DFT results

crystal	case	functional	remark	calculated mean position of the lowest majority-spin Mn d level in the band gap above the VBM [eV]	calculated bottom of the lowest majority-spin Mn d level in the gap (above the valence band edge) [eV]	calculated lowest majority-spin Mn d defect level in the band gap, top relative to the VBM [eV]	occupancy of the lowest-energy majority-spin Mn d level within the gap [%]	share on Mn of the lowest majority-spin Mn d level in the gap [%]
4H-SiC (P63mc) with Mn on 6.25% of the Si sites (3.0×10²¹ cm⁻³)	periodic array of neutral dopants, site beside 4 C (quasi-cubic), at the undoped r2SCAN lattice, site symmetry 3m, no spin-orbit coupling	r²SCAN	not checked against measurements; another form is close in energy, and other methods may prefer it	1.32	0.55	2.14	54	54